a-ZrO2/a-SiO2 interface with a nearby oxygen vacancy, 1.2 Å into the amorphous ZrO2 from interface 1, total charge +1, reaction: H in the O vacancy → the vacancy + H on a nearby anion by DFT-HSE06 (remark: one path at one site in one model; an end point may not be fully relaxed; more than one step, with one saddle converged; the products have a lower arrangement; not checked against measurements) => activation energy of the reverse reaction 0.28 eV
silicon dangling bond back-bonded to three silicon atoms near the interface of HfO2 with Si(001), 0.7 Å into the Si from interface 2, the lower (001) face of Si against HfO2, total charge 0, reaction: Si• + H2O → Si-OH + H by HISS (remark: one path at one site in one model; the released atom ends up bonded, not free; an end point may not be fully relaxed; more than one step, with one saddle converged; the path dips below its end; not checked against measurements) => activation energy of the reverse reaction 0.70 eV
near-interfacial oxygen vacancy in the GeO2/Ge(001) system, 0.6 Å into the amorphous GeO2 from interface 1, total charge 0, reaction: Ge-Ge + HF → Ge-F + H-Ge by HISS (remark: one path at one site in one model; the bonds that change differ from those named; may include a change elsewhere in the stack; the products have a lower arrangement; not checked against measurements) => activation energy of the reverse reaction 2.06 eV, reaction energy ΔE_r (E_FS − E_IS) -0.88 eV
regular Al-O bond near the a-Al2O3/a-SiO2 interface, 0.6 Å into the amorphous Al2O3 from interface 1, total charge 0, reaction: Al-O + H2O → Al-OH + H-O by RPBE (remark: one path at one site in one model; the bonds that change differ from those named; an end point may not be fully relaxed; more than one step, with one saddle converged; the path dips below its end; not checked against measurements) => activation energy of the reverse reaction 0.53 eV
a Si dangling bond (backed by two Si and one O) near the interface of SiO2 on Si(001), 1.2 Å into the Si from interface 1, total charge +1, reaction: Si-H → H in one of that atom's back bonds by DFT-HSE06 (remark: one path at one site in one model; this method missed its lab check) => activation energy of the reverse reaction 0.05 eV
a-Al2O3/a-InGaZn4O7 interface with a nearby oxygen vacancy, 1.3 Å into the amorphous Al2O3 from interface 2, total charge +1, reaction: H in the O vacancy → the vacancy + H on a nearby anion by HISS (remark: one path at one site in one model; the products have a lower arrangement; not checked against measurements) => activation energy of the reverse reaction 0.35 eV, reaction energy ΔE_r (E_FS − E_IS) 1.70 eV
O3≡Si• dangling bond near the SiO2/Si0.75Ge0.25(001) interface, with the Si0.75Ge0.25 pseudomorphically strained to Si, 3.6 Å into the amorphous SiO2 from interface 2, total charge 0, reaction: Si-H + HF → Si-F + H2 by RPBE (remark: one path at one site in one model; the products have a lower arrangement; not checked against measurements) => activation energy of the reverse reaction 2.41 eV, reaction energy ΔE_r (E_FS − E_IS) -0.86 eV
otherwise H-covered Si(001)-2×1, reaction SnH3* + H* → SnH2* + H2(g) (elimination from an adsorbed fragment; the group's H leaves with the other site's H) at the two atoms of one dimer (Ge-SnH3 and Ge-H), 2.36 nm² cell by HSE06-D3(BJ)//r²SCAN+rVV10 with a ωB97M-V cluster correction (remark: not checked against measurements; the path's product lies well above the lowest) => ΔE‡_rev (adsorbed products → TS) 0.16 eV, overall E_a (max. rise from any state to a later state, incl. desorption) 1.90 eV
a-HfO2 with 6.7 F/nm², etch step *HfF4 + *O + HF(g) + H2O(g) → *HfF4-F + *O-H + H2O(g) (HF splitting its H-F bond over HfF4 and O, with H2O as the proton's relay), initial bond lengths at one Hf site: Hf–O 1.96, 2.03, 2.03 Å, Hf–F 2.16, 2.18, 2.25, 2.43 Å, cell area 1.19 nm² by RPBE//r²SCAN+rVV10 (remark: not checked against measurements; a barrierless path may exist; a higher saddle may lie on the way; one patch of a glass that a learned potential made; one site of one small amorphous model; other bonds change too; the product isn't quite the equation's; the saddle covers only a later part of the step; the saddle covers only part of the step; the surface is metastable, as it has a lower form) => barrier for the reverse step, starting from the adsorbed products 0.37 eV
β-Si3N4(0001) with 6.0 NH2 and 6.0 NH per nm², etch step (*N)SiF3 + PF5(g) → *N(PF4) + SiF4(g) (PF5 breaking the last Si-N back bond; once the site has reacted with 2 HF; the site also has a dative bond), 1.50 nm² cell by HSE06-D3(BJ)//r²SCAN+rVV10 (remark: r2SCAN+rVV10 missed its lab check on barriers; a higher saddle may lie on the way; other bonds change too; the by-product is still bonded; the reference surface relaxed to a lower form) => barrier for the reverse step, starting from the adsorbed products 1.39 eV
vacant O site near the interface of the HfO2/SiO2 stack on the (001) face of Si, 0.3 Å into the Si from interface 1, the upper (001) face of Si against SiO2, total charge +1, reaction: Si-H-Si → Si-Si + H on a nearby anion by HISS (remark: one path at one site in one model; the products have a lower arrangement; not checked against measurements) => activation energy of the reverse reaction 1.57 eV, reaction energy ΔE_r (E_FS − E_IS) 0.82 eV
a Ga dangling bond (backed by three N) near the interface of SiO2 on the polar faces of GaN, 0.7 Å into the GaN from interface 1, the Ga face, (0001), of GaN against SiO2, total charge 0, reaction: Ga• + H2O → Ga-OH + H by RPBE (remark: one path at one site in one model; the released atom ends up bonded, not free; the end is hardly a minimum; more than one step, with one saddle converged; the end differs between HSE06 and r2SCAN; not checked against measurements) => activation energy of the reverse reaction 0.00 eV
chlorinated α-Al2O3(0001), with 5.1 terminal Cl and 5.1 bridging OH per nm², etch step *AlCl + *OH + HCl(g) → *AlCl-Cl + H2O(g) (HCl turning OH into H2O), 1.37 nm² cell by HSE06-D3(BJ)//r²SCAN+rVV10 (remark: not checked against measurements; the product is barely a minimum) => barrier for the reverse step, starting from the adsorbed products 0.02 eV
hydroxylated anatase TiO2(001), with 4.7 terminal OH per nm², etch step *Ti + *OH + HCl(g) + H2O(g) → *Ti-Cl + H2O(g) + H2O(g) (HCl turning OH into H2O, with H2O as the proton's relay), 1.28 nm² supercell by r²SCAN+rVV10 (remark: not checked against measurements; a barrierless path may exist; a higher saddle may lie on the way; the saddle covers only a later part of the step; the saddle covers only part of the step) => barrier for the reverse step, starting from the adsorbed products 0.47 eV
regular O atom near the interface of amorphous Al2O3 on β-Ga2O3(-201), 3.4 Å into the amorphous Al2O3 from interface 1, total charge +1, reaction: O-H → H on another O, sought towards the channel's middle by DFT-r2SCAN (remark: one path at one site in one model; not checked against measurements) => activation energy of the reverse reaction 0.05 eV
Ga DB backed by three N atoms near the Al0.25Ga0.75N(0001)/Al2O3 interface, 0.9 Å into the Al0.25Ga0.75N from interface 1, the Ga face, (0001), of Al0.25Ga0.75N against Al2O3, total charge 0, reaction: Ga• + HF → Ga-F + H by RPBE (remark: one path at one site in one model; the released atom ends up bonded, not free; not checked against measurements) => activation energy of the reverse reaction 0.40 eV